silanol-terminated SiO$_2$(101) in the α-cristobalite structure, α$_{OH}$ = 4.9 OH/nm² (single silanols only), reaction O-Sb(NMe2)2* + H2O + H2O → O-Sb(NMe2)(OH)* + HNMe2 + H2O (co-reactant's ligand exchange; following O-H* + Sb(NMe2)3 → O-Sb(NMe2)2* + HNMe2; the grafted Sb is bonded to one O of the surface), cell cross-section 1.63 nm² parallel to the surface; rev-vdW-DF2//r²SCAN+rVV10 (remark: not checked against measurements); co-adsorption energy of both molecules before reaction (negative if bound): -1.10 eV; reaction energy (from the separated reactants to the separated products): -0.17 eV; reaction energy (from the separated reactants to the separated products, at the best site found): -0.29 eV; reaction energy (from the separated reactants to the adsorbed products, before desorption): -1.08 eV; desorption energy of both gaseous products: 0.91 eV